Task: estimate the r²SCAN molecular dynamics result for the recoil ejection of Mo from the surface of (110) surface of molybdenum, initially bare, with 1.2 nitrogen atoms added per square nanometer (kick along the outward normal to Mo, 10 Mo-Mo and 1 Mo-N bonds to the surface, 1.10 Å below the highest atom, 0.84 nm² cell at 0 K, one trajectory at 9.643 eV recoil).
Answer: out-of-plane kinetic energy of the molybdenum atom at 13.41 fs 8.70 eV, out-of-plane kinetic energy of the molybdenum atom at 24.42 fs 7.77 eV, out-of-plane kinetic energy of the molybdenum atom at 38.48 fs 6.73 eV, out-of-plane kinetic energy of the molybdenum atom at 51.09 fs 5.73 eV, out-of-plane kinetic energy of the molybdenum atom at 67.62 fs 4.37 eV and out-of-plane kinetic energy of the molybdenum atom at 87.27 fs 2.95 eV